Computed values

## NbPd2Al3 (P4/mmm), (101) surface, 14.1 Å film
MS-PBEl results
remark: doubtful: it includes the strain energy of another functional's geometry
surface energy per unit area: 1.9 J/m²

## Nb5Se4 (I4/m), (110) surface, 20.9 Å film
PET-OMat-S (machine-learned potential) results
surface energy per unit area: 0.5 J/m²

## GePdPt (P4/nmm, #129), (100) surface, 3.8 Å film
PET-OMAD-S (machine-learned potential) results
surface energy per unit area: 1.4 J/m²

## TiW (Cmme), (110) surface, 5.1 Å film
EAM (force field) results
surface energy per unit area: 2.2 J/m²

## LiTl2TiCl6 (R-3), (10-10) surface, 8.0 Å film
r2SCAN+rVV10 results
remark: doubtful: it includes the strain energy of another functional's geometry
surface energy per unit area: 0.4 J/m²

## Nb2IrCo3 (P63/mmc), (10-10) surface, 8.2 Å film
DFT-PBEsol results
surface energy per unit area: 2.8 J/m²

## CaMg3Zn (P21/m), (010) surface, 8.5 Å film
OFR2 results
remark: doubtful: it includes the strain energy of another functional's geometry
surface energy per unit area: 0.8 J/m²

## Ru₃Ti₄W (P4/mmm, #123), (110) surface, 8.6 Å film
DFT-PBEsol results
surface energy per unit area: 2.9 J/m²

## Ba₂O₆SrW (C2/m, #12), (010) surface, 12.0 Å film
WC results
remark: doubtful: it includes the strain energy of another functional's geometry
surface energy per unit area: 0.9 J/m²

## Al₈Ir₂Rh (Immm, #71), (001) surface, 17.1 Å film
DFT-HSE06 results
remark: doubtful: it includes the strain energy of another functional's geometry
surface energy per unit area: 1.9 J/m²

## As₄Ga₂In₃Sb (Cm, #8), (010) surface, 8.5 Å film
DFT-HSE06 results
surface energy per unit area: 0.5 J/m²

## MgCo4Ga3 (R-3m), (11-20) surface, 4.0 Å film
DFT-PBEsol results
surface energy per unit area: 1.8 J/m²